Simulation summary

## m-hafnium oxide, Sn-for-Hf substitution paired with a Zr-for-Hf substitution (Sn_Hf–Zr_Hf), charge state -1, total spin 1/2, approximate point group C1
hybrid DFT (HSE06) results
remark: this charge is never the stable one
spin population summed over all Hf atoms: 0.07 electrons
spin population summed over all O atoms: 0.50 electrons
spin population summed over all Sn atoms: 0.41 electrons
spin population summed over all Zr atoms: 0.02 electrons

## HZO (HfZrO4) (Pc), W-for-Hf substitution paired with an Y-for-Hf substitution (W_Hf–Y_Hf), polar orthorhombic phase, Hf and Zr on alternating (001) planes, -1 charge state, spin S = 1, ≈C1 symmetry
PBEsol on HSE06 geometries results
spin population summed over all Hf atoms: 0.04 electrons
spin population summed over all O atoms: 0.47 electrons
spin population summed over all W atoms: 1.38 electrons
spin population summed over all Y atoms: 0.00 electrons
spin population summed over all Zr atoms: 0.11 electrons